Simulation summary

Formula; Space group; Case; Method; Density of states within about 0.2 eV of the Fermi energy [states/eV per atom]
BaPdP; #109; -; WC; 0.601
Ir2In3; #164; -; HSE06; 0.505
(10-10)-oriented Hf6ZrTi2 surface; #191; film 16.8 angstroms in thickness; vdW-DF3-opt2; 1.280
SrZrPI; R3m; (11-20) surface, 6.1 Å film; r2SCAN; 0.621
CaNbB4; P6/mmm; -; LDA; 0.316
Sc6Sn2O; -; (0001) slab, ~10 Å thick, indexed on the ordered crystal's axes, outermost Sc replaced by Y; MS-PBEl; 1.165
(100)-oriented CaP3 surface; #12; film 7.9 angstroms in thickness; LDA; 0.110
WTiSiGe3; C2; (100) surface, 4.2 Å film; MGGAC; 0.501